First-principles data

HSE run on SnCdHg2S4 [I-4] (remark: doubtful: the cell and its end members may not have kept one structure) finished: mixing energy relative to SnHg3S4 and SnCd3S4 in the I-42m structure = 0.857 meV/atom